Ta3TiC2Pb2 (P3m1) | HSE06 | lowest zone-centre optic mode frequency (negative when imaginary) 50.47 cm⁻¹
LaCu5 (F-43m) | PBEsol | lowest zone-centre optic mode frequency (negative when imaginary) 88.80 cm⁻¹